First-principles data

r2SCAN gives V$_{15}$AlB$_{16}$ (Pmm2) a compression modulus of 279 GPa.